Computed values

## wurtzite gallium(III) nitride (P6_3mc), interstitial H paired with a Sc atom occupying a Ga lattice site, charge +1, Cs symmetry, local vibrational mode: the 3rd highest of 5, a bend or wag of H across its bond to N
RPBE at r2SCAN's lattice results
harmonic wavenumber: 951 cm-1

## prereaction complex for HfCl4(g) + SiH(OSiH3)3(g) → HfHCl3(g) + SiCl(OSiH3)3(g), singlet; second reactant: a molecular model of a hydride; surface modeled: silica
ωB97X-D3(BJ) results
entropy at 298 K and 1 bar relative to the separated reactants: -189.0 J/(mol K)
Hf-O distance (additional bond between the two reactants): 2.30 Å
Hf-O Mayer bond order (additional bond between the two reactants): 0.30
total Hirshfeld charge on the first reactant's atoms: -0.08 e

## amorphous SiO2 with 4.1 OH/nm², reaction O-H* + HfCp(NMe2)3 → O-Hf(C5H5)(NMe2)2* + HNMe2 (HfCp(NMe2)3 = (cyclopentadienyl)tris(dimethylamido)hafnium), 1.45 nm² supercell
rev-vdW-DF2//r2SCAN+rVV10 results
remark: r2SCAN+rVV10 missed its lab check on barriers; one patch of a glass that a learned potential made; the slab has a lower form
transition-state energy (relative to the separated reactants): -1.46 eV
largest barrier from a minimum on the path itself: 0.26 eV

## wurtzite Al0.75Sc0.25N co-doped with Mg (8.33% of cation sites) and Ti (8.33% of cation sites), σ = 0, single SQS configuration, Al28Sc12Ti4Mg4N48
DFT-LDA results
remark: not checked against measurements
lattice constant a: 3.256 Å
lattice constant c: 4.892 Å

## H⁺ release from CH4O3S forming CH3O3S⁻ in aqueous medium, ligand, in any protonation state: methanesulfonate
ωB97M-V/C-PCM//B3LYP-D4 with no outer waters and a literature proton hydration energy results
remark: the same calculation in ωB97M-V/SMD missed its lab check
pKa at 25 °C: -4.8

## gaseous SiS2, name: silicon disulfide
ωB97M-V//ωB97X-D3(BJ) results
S 3p share of the extra electron's orbital in the relaxed anion: 48 %
Si 3p share of the extra electron's orbital in the relaxed anion: 22 %
Si 3s share of the extra electron's orbital in the relaxed anion: 21 %
share of the extra electron's orbital in the relaxed anion that lies outside the free atoms' occupied shells: 8 %
root-mean-square radius of the extra electron's orbital in the relaxed anion: 2.1 Å

## NiSi2(111), Si-terminated: cyclo[CCCHCHCH]* → CCHCHCHC*
harmonic transition-state theory on r2SCAN+rVV10//rev-vdW-DF2 results
remark: the same calculation in rev-vdW-DF2 missed its lab check on barriers; the surface itself rearranges
log10 of the backward rate constant in s⁻¹ (300 °C): 0.7

## amorphous Al2O3 with 7.2 OH/nm², reaction C2H5S2* + H* → ethanedithiol at a full inhibitor layer of 1,2-ethanedithiol (bound by ethanedithiol + OH* → C2H5S2* + H2O; 2.7 per nm²), 1.11 nm² supercell
HSE06-D3(BJ)//r2SCAN+rVV10 results
remark: r2SCAN+rVV10 missed its lab check on layers' densities and losses; one patch of a glass that a learned potential made; the reference surface relaxed to a lower form; the slab has a lower form
activation barrier: 0.41 eV
reaction energy (to the adsorbed products): 0.13 eV
reaction energy (to the separated products): 1.37 eV
desorption energy of the gaseous product: 1.24 eV